At the r2SCAN with HSE06 band edges level, largely disordered IrSr on amorphous Al2O3 with 7 O/nm² between them (remark: a learned potential made the glass; doubtful) shows a hole barrier of 4.877 eV.